Simulation summary

| Formula | Space group | System | Functional | Result |
|---|---|---|---|---|
| tetragonal Mg2SSe | P-4m2 | chlorine at the selenium position (Cl_Se), sublattice concentration 1/8 | PBEsol | unit-cell parameter a 4.100 angstrom; c-axis lattice parameter 5.820 angstrom; doped-site bond distance d_avg, averaged over the 4 nearest neighbours 2.639 angstrom; volumetric strain based on volume per atom 0.692 % |
| anticotunnite Cs2Se | - | - | r2SCAN | unit-cell parameter a 8.919 angstrom; b 5.559 angstrom; c-axis lattice parameter 10.88 angstrom |